Simulation summary

- ilmenite-type TiSnO3: DD-r²SCANH with spin-orbit coupling DD-r2SCANH minimum direct gap minus fundamental gap 0.43 eV
- Ba3RhSe5 (P21/m), no spin: DFT (r2SCAN) formation energy -1.7 eV atom⁻¹
- tetragonal Mn2Ga3 (P4/m): DFT (r2SCAN) bulk modulus K 90 GPa
- monoclinic Y2Zr2O2N2I3F (C2/m): r²SCAN+rVV10 formation energy -2.6 eV atom⁻¹
- monoclinic Zr3TiN5 (Cm): DFT (r2SCAN) magnetic moment per atom 0.0 Bohr magnetons per atom
- triclinic Sc4Ge4NO2F27 (P1): r²SCAN+rVV10 formation energy -3.1 eV atom⁻¹
- CaPbSnGeTe4 (Pmmm), (012) surface: r²SCAN+rVV10 surface energy 0.4 J/m²
- tetragonal AlTiS3 (I4_1/amd): r²SCAN+rVV10 formation energy -1.4 eV atom⁻¹
- ZrTiMoMn3 (P63mc): DFT (r2SCAN) formation energy -0.1 eV atom⁻¹
- orthorhombic Sr4ZnO5 (Pmn2_1): DFT (r2SCAN) magnetic moment per atom 0.0 Bohr magnetons per atom
- orthorhombic LaPdCu2 (Cmcm): r²SCAN+rVV10 average volume per atom 18 A^3/atom
- HfTiCrMn3 (R3m): DFT (r2SCAN) average volume per atom 15 A^3/atom